{"compound": "a-In–Ga–Zn–O with cation ratio In:Ga:Zn = 1:3:2", "system": "O atom (bonded to 2 Ga and 1 Zn; 2.97 Å from the defect) at an O vacancy (charge 0; the missing O was bonded to 3 Ga; nearest metals Ga at 1.4 Å, Ga at 1.7 Å, Ga at 2.1 Å, Ga at 3.5 Å and Ga at 3.5 Å)", "method": "HSE06 on r2SCAN geometries", "remark": "such values missed their lab check; a learned potential made the glass", "quadrupole coupling C_Q of ¹⁷O [MHz]": 5.55}
{"compound": "the gas-phase dissociation SiMe2(nBu)⁻ → SiMe2⁻ + nBu", "method": "ωB97M-V//ωB97X-D3(BJ)", "remark": "not checked against measurements", "dissociation energy at 0 K [eV]": 3.11}
{"compound": "amorphous In-Ga-Zn oxide (In:Ga:Zn = 5:1:6)", "system": "O atom (neighbours In at 2.14 Å (which has 5 O), In at 2.14 Å (5 O), In at 2.20 Å (5 O), Zn at 2.33 Å (4 O); 2.58 Å from the defect) at an O vacancy holding two H (charge 0; as two H on metals; the missing O was bonded to 3 In; nearest metals In at 2.0 Å, In at 2.4 Å, In at 2.5 Å, In at 2.6 Å and In at 3.1 Å)", "method": "r2SCAN", "remark": "not checked against measurements; a learned potential made the glass; includes a lasting rearrangement of the glass; with the core hole its sign may differ", "initial-state O 1s binding-energy shift (relative to its element's mean in the defect-free film) [eV]": 0.29, "initial-state O 1s binding-energy shift (relative to the same atom without the defect) [eV]": -0.46}
{"compound": "OH-terminated m-HfO2(-111) (terminal OH: 2.3 nm⁻², bridging OH: 2.3 nm⁻²)", "system": "C atom (in C3H8HfN; bonded to 3 H and C) of the adsorbed product of the step O-H* + (O)2Hf(NEtMe)2* → (O)3Hf(NEtMe)* + HNEtMe (earlier: Hf(NEtMe)4 binds at O-H and loses NEtMe as HNEtMe, then the grafted group loses NEtMe as HNEtMe to another O-H), coverage 0.76 per nm²", "method": "PBEsol ΔSCF on r2SCAN+rVV10 geometries", "remark": "its lab check passed, but had no case like this; the product may have lower forms", "core-level C 1s binding energy (from the vacuum level of the adsorbate-free surface, calibrated to one measured line) [eV]": 290.06}
{"compound": "pristine Ru(0001)", "system": "reaction HfCl4 → HfCl3* + Cl* at a full inhibitor layer of butylamine (bound by BuNH2 → C4H10N* + ½ H2; 2.5 per nm²), less one molecule per cell,, 1.57 nm² cell", "method": "r2SCAN+rVV10", "reacting Hf-Cl distance at the transition state [Å]": 3.20, "reacting Hf-Ru distance at the transition state [Å]": 3.56, "reacting Cl-Ru distance at the transition state [Å]": 2.55}
{"compound": "SiF3 adsorbate on Ir(211)", "method": "r2SCAN+rVV10//rev-vdW-DF2", "remark": "the same calculation in rev-vdW-DF2 missed its lab check", "formation energy (against HF(g), SiH4(g) and H2(g)) [eV]": -5.75}
{"compound": "clean TiSi2(001) with the C54 structure", "system": "reaction MoO2Cl2 → MoO2Cl* + Cl* at a full inhibitor layer of acetylacetone (enol) (bound by Hacac → C5H7O2* + H*; 2.6 per nm²), 1.57 nm² cell, gas at 10 Pa", "method": "transition-state theory on r2SCAN+rVV10", "remark": "not checked against measurements; from a constrained structure, not a true saddle; other bonds change too; the inhibitors move aside, over an unknown barrier; the slab has a lower form; the top may be a constrained point on the way into the layer; with estimated vibrations", "log10 of the reverse rate constant in s⁻¹ (400 °C)": 6.3}
{"compound": "pristine Mo(110)", "system": "reaction HfCl4 → HfCl3* + Cl* at a full inhibitor layer of (dimethylamino)trimethylsilane (bound by SiMe3(NMe2) → SiC5H14N* + ½ H2; 2.0 per nm²), 1.54 nm² cell, gas at 10 Pa", "method": "transition-state theory on r2SCAN+rVV10", "remark": "not checked against measurements; from a constrained structure, not a true saddle; other bonds change too; the inhibitors move aside, over an unknown barrier; the rate leaves out the wait in a deeper state, so may be far too fast; the top may be a constrained point on the way into the layer; with estimated vibrations", "log10 of the net rate per site in s⁻¹, ignoring competing reactions (150 °C)": 0.8, "log10 of the net rate per site in s⁻¹, ignoring competing reactions (250 °C)": 0.6, "log10 of the net rate per site in s⁻¹, ignoring competing reactions (350 °C)": 0.4}
{"compound": "germanium", "system": "lattice vacancy complexed with a lattice vacancy (VGe–VGe), at the measured lattice, charge -3, spin 1/2, about C1 symmetry, nucleus: Ge with 3 Ge at 2.48 to 2.52 Å, 3.29 Å from the atom with the most spin", "method": "DD-PBE0 on HSE06 geometries", "remark": "probably depends on the cell's size; sensitive to the k-mesh; the isotropic part lacks core polarization", "isotropic ⁷³Ge hyperfine coupling a [MHz]": -61.8, "axial ⁷³Ge hyperfine coupling b (A∥ = a + 2b) [MHz]": -3.04}
{"compound": "methylated amorphous SiO2 (a model of SiOCH), with 2.8 Si-CH3 and 1.4 OH per nm²", "system": "SiH4 adsorbed, 1.45 nm² cell", "method": "transition-state theory on ωB97M-V//r2SCAN+rVV10", "remark": "not checked against measurements; one patch of a glass that a learned potential made; the slab may have a lower form", "Arrhenius activation energy of molecular desorption (250 °C) [eV]": 0.21, "log10 of the rate constant of molecular desorption in s⁻¹ (150 °C)": 11.3, "log10 of the rate constant of molecular desorption in s⁻¹ (250 °C)": 11.8, "log10 of the rate constant of molecular desorption in s⁻¹ (350 °C)": 12.1, "log10 of the rate constant of molecular desorption in s⁻¹ (450 °C)": 12.3}
{"compound": "InGaZnO4 in the amorphous phase", "system": "O atom (bonded to 1 In, 1 Ga and 1 Zn; 3.23 Å from the defect) at an O vacancy (charge +2; the missing O was bonded to 3 In; nearest metals In at 2.1 Å, In at 2.2 Å, In at 2.2 Å, Zn at 3.0 Å and In at 3.2 Å)", "method": "r2SCAN", "remark": "not checked against measurements; a learned potential made the glass; without the cell's charged background, about 0.2 eV higher per unit of positive charge; with the core hole its sign may differ", "initial-state O 1s binding-energy shift (relative to its element's mean in the defect-free film) [eV]": 0.12, "initial-state O 1s binding-energy shift (relative to the same atom without the defect) [eV]": 0.12}
{"compound": "cubic BAs", "space_group": "F-43m", "system": "O on As's site", "method": "HSE06", "remark": "this method missed its lab check on levels", "emission width at 300 K (hole capture at charge -1) [eV]": 0.26}
{"compound": "splitting of surface-bound Mo(NH2)F5 into surface-bound Mo(NH)F5 and one hydrogen adatom on the (001) face of beta-Mo2N terminated by molybdenum and nitrogen", "method": "r2SCAN+rVV10//rev-vdW-DF2", "remark": "this method puts whole depositions too far uphill; may include the slab's own magnetism", "reaction energy (each species adsorbed separately) [eV]": 0.13}
{"compound": "CH3C(O)N* dissociation to CH3CO* + N* at the (0001) surface of cobalt", "method": "RPBE//rev-vdW-DF2", "activation barrier from the adsorbed reactant [eV]": 1.03}
{"compound": "w-AlN(0001) parallel-plate capacitor (IrAl(110) plates, shorted, V = 0)", "system": "8 cation planes thick, CsCl-type IrAl strained to fit the film, abrupt single-domain model, polarized from bottom to top, with one N moved from the film's outermost layer into the electrode at the top interface, one per 83 Å², neutral cell, planes counted from the interface that the polarization points away from", "method": "r2SCAN+rVV10", "remark": "not checked against measurements; the electrode is strained by up to 5.8%", "out-of-plane polar cation-anion offset in cation plane 1 [Å]": 0.57, "out-of-plane polar cation-anion offset in cation plane 2 [Å]": 0.58, "out-of-plane polar cation-anion offset in cation plane 3 [Å]": 0.58, "out-of-plane polar cation-anion offset in cation plane 4 [Å]": 0.58, "out-of-plane polar cation-anion offset in cation plane 5 [Å]": 0.58, "out-of-plane polar cation-anion offset in cation plane 6 [Å]": 0.58}
{"compound": "gas-phase dissociative ionization e⁻ + MoO2Cl2(py) → MoO2Cl2⁺ + pyridine + 2 e⁻", "system": "py: pyridine", "method": "r2SCAN-D4//ωB97X-D3(BJ)", "remark": "not checked against measurements", "thermochemical threshold energy at 0 K [eV]": 12.16}
{"compound": "SiGe:Tl (F-43m, [Tl] = 1.5×10²¹ cm⁻³, 6.25% of the Ge sublattice)", "system": "ordered alloy, periodic array of neutral dopants, at the undoped r2SCAN lattice, no spin-orbit coupling", "method": "r2SCAN", "remark": "the same calculation in HSE06 missed its lab check", "optical effective mass (undoped host with as many holes in rigid bands) [m_e]": 0.347, "unscreened plasma energy (undoped host with as many holes in rigid bands) [eV]": 2.41}
{"compound": "Ge:Bi (Fd-3m, [Bi] = 2.0×10²⁰ cm⁻³, 0.463% of Ge sites)", "system": "periodic array of neutral dopants, at the undoped r2SCAN lattice, no spin-orbit coupling, conduction band edge taken at L", "method": "TASK on r2SCAN geometries", "remark": "not checked against measurements", "dopant scattering potential for electrons (rms matrix element times cell volume, between states 1.11 Å⁻¹ apart and 0.03 eV from the band edge) [eV Å³]": 120}
{"compound": "gallium(III) nitride", "system": "substitutional antimony on the nitrogen site (SbN), net spin 1 μB at charge +3 and 2 μB at charge +2", "method": "HSE06", "remark": "the spin is unsure; a lower electronic state was found; one vibration describes it poorly; from an extrapolated curve; such barriers missed their lab check, and real ones can be far lower", "classical capture barrier from the configuration-coordinate curves (electron capture at charge +3) [eV]": 0.46}
{"compound": "one sodium atom on an unsupported 1H-phase MoTe2 monolayer with one tellurium vacancy on the upper side", "method": "rev-vdW-DF2 on r2SCAN+rVV10 geometries", "remark": "the same calculation in r2SCAN+rVV10 missed its lab check", "binding energy (at its deepest site, against the free atom, positive if bound) [eV]": 1.96, "energy relative to the free atom (at the transition state for passing through) [eV]": 2.00, "energy relative to an adatom on the pristine sheet (at its deepest site) [eV]": -1.13, "energy relative to an adatom on the pristine sheet (at the transition state for passing through) [eV]": 2.83}
{"compound": "the aqueous reaction H2SO4 + SiF(OH)2(OSiH3) → SiF(OH)2(OS(O)2(OH)) + SiH3(OH)", "system": "undissociated molecules at 1 mol/L in pure water, no explicit solvent", "method": "ωB97M-V/C-PCM//B3LYP-D4", "remark": "checked against only a few measurements", "Gibbs energy of reaction at 25 °C [kJ/mol]": 29.9}
{"compound": "fully NH-covered TiN(111), with NH on the N sites that continue the bulk lattice", "system": "Mo atom (in ClMoO2; bonded to 2 O and Cl, and to N of the surface) of the adsorbed product of the step N-H* + MoO2Cl2 → N-MoO2Cl* + HCl, coverage 1.08 per nm²", "method": "PBEsol ΔSCF on r2SCAN+rVV10 geometries", "remark": "its lab check passed, but had no case like this; an idealized termination; its calibration, in a metal, may not carry over; the product may have lower forms; less sure for a transition metal in a compound", "core-level Mo 3d5/2 binding energy (from the Fermi level, calibrated to one measured line) [eV]": 230.27}
{"compound": "gas-phase dissociation BCl2(acac)⁻ → BCl2 + acac⁻", "system": "acac: acetylacetonato", "method": "ωB97M-V//ωB97X-D3(BJ)", "remark": "not checked against measurements", "dissociation energy at 0 K [eV]": 4.48}
{"compound": "amorphous ternary oxide containing gallium and zinc in a mole ratio of 1 to 5", "system": "O atom (neighbours Ga at 1.85 Å (which has 3 O), Ga at 1.88 Å (4 O), Zn at 1.93 Å (4 O); 3.45 Å from the defect) at an O vacancy (charge +1; the missing O was bonded to 1 Ga and 2 Zn; nearest metals Ga at 1.8 Å, Zn at 2.0 Å, Zn at 2.7 Å, Zn at 2.8 Å and Zn at 2.8 Å)", "method": "LAK on r2SCAN geometries", "remark": "not checked against measurements; a learned potential made the glass; this form is never the stable one in HSE06", "isotropic ¹⁷O hyperfine coupling [MHz]": -41.4, "principal ¹⁷O hyperfine value (smallest in size) [MHz]": -31.8, "principal ¹⁷O hyperfine value (middle in size) [MHz]": -32.0, "principal ¹⁷O hyperfine value (largest in size) [MHz]": -60.2}
{"compound": "elementary step CH3NC(CH3)NCH2* → CH3CNCH2* + CH3N* on NiSi(111) with mixed Ni/Si termination", "method": "optB88-vdW//rev-vdW-DF2", "remark": "not checked against measurements", "reaction energy (each species adsorbed separately) [eV]": -0.26}
{"compound": "gaseous Hhfac⁻", "system": "doublet, anion of: hexafluoroacetylacetone (enol)", "method": "ωB97X-D3(BJ)", "O-H bond length [Å]": 1.014, "C-H bond length [Å]": 1.089}
{"compound": "bare W(110) surface", "system": "C atom (in C5MoO5; bonded to O and Mo; one of 3 alike) of reacted Mo(CO)6 (split into C5MoO5 (on W) and CO (on W)), coverage 0.88 per nm²", "method": "r2SCAN ΔSCF on r2SCAN+rVV10 geometries", "remark": "its lab check passed, but had no case like this; other products may be lower", "core-level C 1s binding energy (from the Fermi level, calibrated to one measured line) [eV]": 285.87}
{"compound": "gas-phase reaction Hf(MeCp)2Me(OMe) + NH3 → Hf(MeCp)2(NH2)(OMe) + CH4", "method": "PBE0-D3(BJ)", "remark": "not checked against measurements; the barrier from the reactants' complex may be much higher", "activation enthalpy at 298 K (one step, from separated reactants) [kJ/mol]": 92.4, "activation entropy at 298 K and 1 bar (one step, from separated reactants) [J/(mol K)]": -167}
{"compound": "the gas-phase dissociative ionization e⁻ + 2-C5F8 → CF3CCCF2 + CF3⁺ + 2 e⁻", "system": "parent molecule: octafluoro-2-pentyne", "method": "ωB97M-V//ωB97X-D3(BJ)", "thermochemical threshold energy at 0 K [eV]": 12.53}
{"compound": "unsupported ZnO(100) film (NaCl structure, Fm-3m, 8 cation layers)", "system": "bare", "method": "r2SCAN+rVV10", "remark": "not checked against measurements", "surface energy (mean of both faces) [J/m²]": 1.08, "energy relative to the bulk wurtzite (P63mc) phase [meV per cation]": 301.3, "energy of the crystal that it was cut from relative to the bulk wurtzite (P63mc) phase [meV per cation]": 148.0, "magnitude of the difference between its faces' vacuum levels [eV]": 0.00}
{"compound": "a-In–Ga–Zn–O with cation ratio In:Ga:Zn = 3:2:1", "system": "O atom (bonded to 2 In and 1 Ga at 1.83 to 2.19 Å), defect-free, quenched sample 1", "method": "HSE06 on r2SCAN geometries", "remark": "such values missed their lab check; a learned potential made the glass", "quadrupole coupling C_Q of ¹⁷O [MHz]": 3.67}
{"compound": "AlN(10-10) fully covered with Al–NH2 and N–H groups (one adsorbate per top-layer Al or N)", "system": "band of the rock of CH3 bonded to Si (mixed with the antisymmetric Si-C stretch of CH3 bonded to Si; the 3rd highest in wavenumber of 3 such; 2 modes per cell) at the reacting site after the step N-H* + SiMe3(NMe2) → N-SiMe3* + HNMe2, 0.9 nm² cell", "method": "r2SCAN+rVV10", "remark": "not checked against measurements; the product may have lower forms", "infrared intensity (per cell, field normal to the surface) [km/mol]": 0.4}